Computed values

* Ta-Mo compound Ta₃Mo₅ (Imm2): DFT-r2SCAN distance from tantalum to the furthest atom in its first coordination sphere 3.237 Å
* Ta-Nb compound Ta₄Nb₇ (P-1): DFT-r2SCAN distance from tantalum to the furthest atom in its first coordination sphere 2.894 Å
* tantalum tungsten sulfide (TaW₂S₆) (Cm), -0.8% uniaxial strain along [010]: r²SCAN+D3(BJ) distance from tantalum to the furthest atom in its first coordination sphere 2.468 Å, mean transverse normal strain 0.155 %
* Ta-V compound TaV₂ (Cmmm), +0.8% uniaxial strain along [100]: DFT-r2SCAN distance from tantalum to the furthest atom in its first coordination sphere 3.122 Å, mean transverse normal strain -0.318 %
* chromium tantalum molybdenum carbide (Cr₂TaMoC₄) (Pmm2), +0.75% uniaxial strain along [010]: DFT-r2SCAN distance from tantalum to the furthest atom in its first coordination sphere 2.245 Å, mean transverse normal strain -0.164 %
* Ta-Rh compound Ta₃Rh₅ (Cmmm), -2.4% biaxial strain in the (010) plane: DFT-r2SCAN distance from tantalum to the furthest atom in its first coordination sphere 3.050 Å, strain perpendicular to the (010) plane 2.783 %
* Ta5Mn (Cmmm): DFT-r2SCAN distance from tantalum to the furthest atom in its first coordination sphere 3.263 Å
* Ti-Ta-Re compound TiTaRe₃ (Fmm2), at 20 GPa: DFT-r2SCAN distance from tantalum to the furthest atom in its first coordination sphere 2.690 Å, relative volume variation -5.862 %
* tantalum tungsten molybdenum sulfide (TaWMo₂S₈) (Cm), -1.2% biaxial strain in the (100) plane: r²SCAN+D3(BJ) distance from tantalum to the furthest atom in its first coordination sphere 2.434 Å, strain perpendicular to the (100) plane 0.398 %